rhombohedral C₅Ta₃TiV [R3m] was studied in vdW-DF-cx, where its electronic DOS in a window of about ±0.4 eV centered on the Fermi energy equals 0.356 states/eV per atom.

An Au-on-Si substitution in tetragonal dihafnium silicide [I4/mcm] (1 of 8 replaced) was studied in mBEEF, where its electronic DOS in a window of about ±0.4 eV centered on the Fermi energy equals 0.599 states/eV per atom.

Within r2SCAN+SOC, orthorhombic Ge₄IrLa₂Ni₃ [Cmm2] is found to have an electronic DOS in a window of about ±0.4 eV centered on the Fermi energy of 0.636 states/eV per atom.

Within HISS, a Sn-on-Sb substitution in orthorhombic CuMgSb [Cmc2₁] (1 of 8 replaced) is found to have an electronic DOS in a window of about ±0.4 eV centered on the Fermi energy of 0.104 states/eV per atom.

hexagonal Co₃Ni [P6̄m2] was studied in optPBE-vdW, where its electronic DOS in a window of about ±0.4 eV centered on the Fermi energy equals 1.061 states/eV per atom, its spin polarization ratio near the Fermi energy equals -54.95 % and its largest on-site spin moment equals 1.553 μ_B.

Mn2Fe9Pt [P2/m] was studied in DFT (PBEsol), where its electronic DOS in a window of about ±0.4 eV centered on the Fermi energy equals 1.111 states/eV per atom, its spin polarization ratio near the Fermi energy equals 18.40 % and its largest on-site spin moment equals 2.385 μ_B.

Within MS-B86bl, neutral Al on the Ti site (16-fold site) in rhombohedral Al₇Ti₆ [R3̄m] (supercell of 52 atoms) is found to have an electronic DOS in a window of about ±0.4 eV centered on the Fermi energy of 0.602 states/eV per atom.

Within hybrid DFT (HSE06), a neutral Mg vacancy (12-fold site) in Ba2Mg17 [R-3m] (38-atom cell) is found to have an electronic DOS in a window of about ±0.4 eV centered on the Fermi energy of 0.460 states/eV per atom.

An Ag-on-Pd substitution in cubic NiPd₂Zn [Fm3̄m] (1 of 16 replaced) was studied in DFT (r2SCAN) (remark: doubtful: the cells may be in different spin or electronic states, so their differences needn't come from the stated change), where its electronic DOS in a window of about ±0.4 eV centered on the Fermi energy equals 0.653 states/eV per atom, its spin polarization ratio near the Fermi energy equals -63.03 %, its net μ_spin per cell equals 6.669 μ_B and its largest on-site spin moment equals 0.851 μ_B.

Within r2SCAN+SOC, a Nb-on-Sc substitution in tetragonal Rh₂ScZr [P4/mmm] (1 of 8 replaced) is found to have an electronic DOS in a window of about ±0.4 eV centered on the Fermi energy of 0.660 states/eV per atom.

Within DFT (PBEsol), TiV5Sb2 [P-4m2] is found to have an electronic DOS in a window of about ±0.4 eV centered on the Fermi energy of 1.117 states/eV per atom.

monoclinic AlIn₃N₂P₂ [Cm] was studied in DFT (PBEsol), where its electronic DOS in a window of about ±0.4 eV centered on the Fermi energy equals 0.076 states/eV per atom.